Simulation summary

- silver aluminum disulfide (space group #156), +1% uniaxial strain along [1-100]: PBE0@PBE calculated band-gap energy 3.56 eV; vs experiment: unstrained AgAlS2 (chalcopyrite, I-42d): band gap = 3.13 eV
- Zn₅Se₂Te₃ (space group #8): r2SCAN0 calculated band-gap energy 2.81 eV